Computed values

Q: What does r2SCAN give for amorphous Ta₃N₅ with one added Co atom (Fermi level at mid-gap) (remark: not checked against measurements; a learned potential made the glass)?
A: The minimum-energy charge state q is 2 e.

Q: What does HSE06 on r²SCAN geometries give for amorphous La₂O₃ with one added Y atom (Fermi level at mid-gap) (remark: not checked against measurements; a learned potential made the glass)?
A: The minimum-energy charge state q is 3 e.

Q: What does HSE06 on r²SCAN geometries give for interstitial Cu at the core of the 30° Shockley partial dislocation with Al core atoms in cubic AlAs (space group F4̄3m) (Burgers vector 1/6⟨112⟩, line along ⟨110⟩, glide plane (111), core structure: glide set, with its core atoms paired along the line, one defect per 16.1 Å of line) (remark: not checked against measurements)?
A: The ground-state charge of the core-segregated defect with EF at the middle of the band gap is 1 e and the thermodynamically stable defect charge state in bulk, midgap Fermi level is 1 e.

Task: estimate the DD-PBE0 on r²SCAN geometries result for amorphous Ta₂O₅ with one added Y atom (Fermi level at mid-gap) (remark: not checked against measurements; a learned potential made the glass).
Answer: minimum-energy charge state q 3 e

Task: estimate the PBEsol on r²SCAN geometries result for amorphous Al₂SiO₅ with one added Ni atom (Fermi level at mid-gap) (remark: not checked against measurements; a learned potential made the glass).
Answer: minimum-energy charge state q 1 e

Q: What does HSE06 on r²SCAN geometries give for V_As at the Ga core of the Lomer edge dislocation in cubic GaAs (space group F4̄3m) (Burgers vector 1/2⟨110⟩, line along ⟨110⟩, glide plane (001), core structure: 5/7 ring, one defect per 16.0 Å of line) (remark: not checked against measurements; the crystal between the cell's cores is strongly sheared)?
A: The lowest-formation-energy charge state in the dislocation core, EF − EV = 47% of Eg is 1 e, the stable q (bulk site, EF 47% of the way from VBM to CBM) is 1 e, the charge transition level ε(+3/+1) in the bulk, relative to the VBM is 0.08 eV, the charge transition level ε(+1/-1) in the bulk, relative to the VBM is 0.80 eV and the charge transition level ε(-1/-3) in the bulk, relative to the VBM is 1.13 eV.

Q: What does r²SCAN+rVV10 on r²SCAN geometries give for an extra Ge atom in phosphosilicate glass with one P to eight Si (Fermi level at mid-gap) (remark: not checked against measurements; the glass is a bond-switching model; no lower charge was tried)?
A: The minimum-energy charge state q is 0.00 e.

Task: estimate the HSE06 on r²SCAN geometries result for an extra Ir atom in phosphosilicate glass with one P to eight Si (Fermi level at mid-gap) (remark: not checked against measurements; the glass is a bond-switching model).
Answer: minimum-energy charge state q 0.00 e

Task: estimate the HSE06 on r²SCAN geometries result for amorphous LaAlO₃ with one added In atom (Fermi level at mid-gap) (remark: not checked against measurements; a learned potential made the glass).
Answer: minimum-energy charge state q 3 e

Q: What does PBEsol on r²SCAN geometries give for amorphous Zr₂Al₂O₇ with one added Ni atom (Fermi level at mid-gap) (remark: not checked against measurements; a learned potential made the glass)?
A: The minimum-energy charge state q is 1 e.

Task: estimate the DD-PBE0 on r²SCAN geometries result for one W interstitial in carbon-doped oxide (SiCOH) with one in four bridges being CH₂ (Fermi level at mid-gap) (remark: not checked against measurements; the glass is a bond-switching model; no lower charge was tried; this method may prefer other sites).
Answer: minimum-energy charge state q 0.00 e

Q: What does DD-PBE0 on r²SCAN geometries give for amorphous ZnSnO₃ with one added Ru atom (Fermi level at mid-gap) (remark: not checked against measurements; a learned potential made the glass; the cell was lower at charge +3, which isn't counted; charge or spin leaves the guest in some cells; an electronic state is unsure; this method may prefer other sites)?
A: The minimum-energy charge state q is 4 e.